Computed values

1. CoAsP in P21: r2SCAN elastic constant (C44) 113 GPa, elastic constant (C55) 93.1 GPa, elastic constant (C66) 140 GPa, elastic constant (C15) 21.8 GPa, elastic constant (C25) -8.9 GPa, elastic constant (C35) -52.0 GPa
2. Rb2NpS4 in I4/mmm: r2SCAN+rVV10 electron density of states mass 16 m_e, effective density of conduction states at 300 K 1.6e+21 per cm³, distance to the next conduction band of its spin 0.00 eV, hole mass 1.2 m_e, hole density of states mass 1.7 m_e, effective density of valence states at 300 K 5.6e+19 per cm³
3. EuSnP in P4/nmm: r2SCAN+rVV10 reflectance (450 nm) 37 %, reflectance (550 nm) 38 %, reflectance (633 nm) 42 %, reflectance (650 nm) 44 %
4. V3Cr2Ru in P4/mmm: r2SCAN log moment slope with log volume 5.72, hydrostatic bulk modulus 172 GPa
5. Y3Bi2Te in Immm: r2SCAN+rVV10 calculated band gap 0.00 eV
6. Sr3Pt2Sn4 in C2/m: r2SCAN plasma frequency 2.34 eV, rms Fermi velocity 4.73 ×10⁵ m/s, resistivity times mean free path 44.7 ×10⁻¹⁶ Ω m², lowest plasma frequency 1.92 eV, highest plasma frequency 2.54 eV, resistivity times mean free path along best axis 36.0 ×10⁻¹⁶ Ω m²
7. LaRh2Al2 in I4/mmm: r2SCAN electrons per atom (filled shells, La 5d) 2.0, band centre from the Fermi level (filled shells, La 5d) -2.59 eV, electrons per atom (filled shells, La 4f) 0.2, band centre from the Fermi level (filled shells, La 4f) -2.06 eV, electrons per atom (filled shells, Rh 4d) 8.5, band centre from the Fermi level (filled shells, Rh 4d) -2.69 eV
8. Sr3Ni6Sb4As2 in Immm: r2SCAN states at the Fermi level 0.51 per eV per atom